Simulation summary

## hydroxylated rutile SnO2(110), with 4.7 terminal OH and 4.7 bridging OH per nm², ordered monolayer of the aminosilane C16H37NSi (O-H* + R-SiMe2(NMe2) → O-SiMe2R* + HNMe2, R = dodecyl), 3.11 molecules per nm², 2 per cell
r²SCAN+rVV10 on rev-vdW-DF2 geometries results
remark: this kind of calculation missed its lab check; sensitive to the slab's thickness; such changes were mostly too negative
coating-induced vacuum level shift without band bending: -0.33 eV

## pristine (10-10) face of GaN, ordered monolayer of the thiol C6HF5S (R-SH → RS* + H*, R = pentafluorophenyl, H* on a surface anion), grafting density 3.04 molecules/nm², 1 per simulation cell
BEEF-vdW on rev-vdW-DF2 geometries results
remark: this kind of calculation missed its lab check; such changes were mostly too negative
coating-induced vacuum level shift without band bending: 0.58 eV

## (0001) face of bare rhenium, ordered monolayer of the phosphonic acid C8H19O3P (R-PO(OH)2 → RPO3H* + ½ H2, R = octyl), grafting density 4.36 molecules/nm², 2 per simulation cell
r²SCAN+rVV10 on rev-vdW-DF2 geometries results
remark: this kind of calculation missed its lab check; such changes were mostly too negative
WF shift vs. uncoated substrate: -2.62 eV

## uncoated hexagonal La₂O₃ (0001), ordered monolayer of the phosphonic acid C12H27O3P (R-PO(OH)2 → RPO3H* + H*, R = dodecyl, H* on a surface anion), grafting density 2.99 molecules/nm², 2 per simulation cell
rev-vdW-DF2 results
remark: this kind of calculation missed its lab check; such changes were mostly too negative; protons moved, so the layer isn't quite the equation's product; includes a rearrangement of the surface
coating-induced vacuum level shift without band bending: -0.60 eV